First-principles data

With r2SCAN with HSE06 band edges, we obtain for a Cl dopant on an O site in BaTe₄O₉ [C2/c, No. 15] (site 8f at 0.11 0.26 0.43, in the growth that favours it most) a formation energy with the Fermi level at midgap of 1.50 eV.

With r2SCAN meta-GGA, we obtain for a neutral Ca vacancy defect in CaB₆O₁₀ [P2₁/c, No. 14] (Ca-rich) an unrelaxed defect formation energy of 12.50 eV and a total moment difference (final − initial) of 2 Bohr magnetons.